First-principles data

Calculations on Ni4 Sn4 Sr3 in Immm with r2SCAN yield a L* of 76, a CIELAB a* (+ red, − green) of -2, a b* of 10 and a CIELAB chroma C* of 10.
With r2SCAN+rVV10, we obtain for Ta2NiTe6 in C2/m a number of electrons in occupied 3d states per Ni atom of 8.9, a centre of gravity of the occupied Ni 3d states with respect to the Fermi energy of -1.72 eV, a number of electrons in occupied 5d states per Ta atom of 4.0, a centre of gravity of the occupied Ta 5d states with respect to the Fermi energy of -2.67 eV, a number of electrons in occupied 5s states per Te atom of 1.8 and a centre of gravity of the occupied Te 5s states with respect to the Fermi energy of -11.41 eV.
Calculations on C3 Mo2 P3 Zr4 in C2/c with r2SCAN yield a volume per atom of 14.5 Å³/atom.
Calculations on La2Ge9 in Pmmn with r2SCAN yield a number of electrons in occupied 4p states per Ge atom of 2.6 and a centre of gravity of the occupied Ge 4p states with respect to the Fermi energy of -3.13 eV.
Calculations on Ag3 Ni1 S8 Sb3 in R-3m with r2SCAN yield a largest sphere-integrated spin magnetic moment of 1.45 Bohr magnetons.
With r2SCAN+rVV10 shifted to the HSE06 gap, we obtain for Cs1 Li1 O1 in Cmce a direct absorption onset at α = 1 μm⁻¹ of 4.00 eV, a calculated onset–gap separation (E_onset − E_gap) of 0.20 eV, a direct absorption onset at α = 10 μm⁻¹ of 4.73 eV, a linear absorption coefficient (direct transitions, 589 nm) of 0.00 per μm and a limiting efficiency of a 0.5-micrometre-thick solar cell based on the direct absorption spectrum of 0.1 %.
With r2SCAN, we obtain for Be1 Co1 Np1 P2 in I-4m2 a Js of 0.60 T and a spin polarization ratio at the Fermi level of -5 %.
With r2SCAN, we obtain for Cu1 O7 P2 Ra1 in P-1 a Cu spin moment magnitude (with SOC) of 0.71 Bohr magnetons.